DFT results

Q: What does dielectric-dependent hybrid r2SCAN give for Pb1 Te1 in Fm3̄m?
A: The theoretical band gap with spin-orbit coupling is 0.43 eV.
When it is measured, the band gap is 0.32 eV (298 K).

Task: estimate the dielectric-dependent hybrid r2SCAN result for CdS in F-43m.
Answer: theoretical band gap with spin-orbit coupling 2.63 eV
Experimentally, CdS (F-43m) has a band gap of 2.4 eV (sphalerite).

Q: What does HSE06 give for BaTiO3 in P4mm?
A: The theoretical band gap with spin-orbit coupling is 3.28 eV.
In the lab, BaTiO3 (tetragonal, P4mm) shows a band gap of 3.3 eV.

Task: estimate the HSE06 result for O2 Sn1 in P4₂/mnm.
Answer: theoretical band gap with spin-orbit coupling 2.86 eV
In experiments on it, the band gap is 3.5 eV (rutile).

Task: estimate the HSE06 result for Ga1 Sb1 in F4̄3m.
Answer: theoretical band gap with spin-orbit coupling 0.66 eV
As measured, it has a band gap of 0.72 eV (cubic, 300 K).

Task: estimate the dielectric-dependent hybrid r2SCAN result for InN in P63mc.
Answer: theoretical band gap with spin-orbit coupling 0.79 eV
When InN (phase not stated) is measured, the band gap is 0.7 eV (298 K, low doping, approximate).

Task: estimate the dielectric-dependent hybrid r2SCAN result for Ga2O3 in C2/m.
Answer: theoretical band gap with spin-orbit coupling 5.51 eV
Experimentally, Ga2O3 (β, monoclinic) has a band gap of 4.8 eV (approximate).

Task: estimate the dielectric-dependent hybrid r2SCAN result for Al1 As2 In1 in P4̄m2.
Answer: theoretical band gap with spin-orbit coupling 1.62 eV

Q: What does dielectric-dependent hybrid r2SCAN give for PbSe in Fm-3m?
A: The theoretical band gap with spin-orbit coupling is 0.40 eV.
Experiment gives PbSe (Fm-3m) a band gap of 0.26 eV (halite, 298 K).